Calculated properties

- S substituting for Si at the coincidence interface of tetragonal WSi2(110) with N-terminated TiN(111), substituting on the most compressed Si site, one solute atom per 0.71 nm², matched at 4:9 surface cells, rotated by 0.2°, TiN strained by 1.2% and 0.4%: r2SCAN (remark: not checked against measurements; an idealized interface, with no sites tried inside the TiN; the solute relaxes over 1 Å off that site) ΔE_seg from a substitutional site in bulk WSi2 (negative = attractive) -0.13 eV
- Mo substitution for Si at the (112)[1-10] symmetric tilt GB in C11b-type WSi2, Si substitutional site, 2.8 Å off the boundary plane, 1 solute/0.82 nm²: r2SCAN (remark: not checked against measurements) ΔE_seg from a substitutional site in bulk WSi2 (negative = attractive) -1.44 eV